Computed values

* KHgPS4 (space group I-4): HSE06 hybrid DFT theoretical electronic band gap 3.2 eV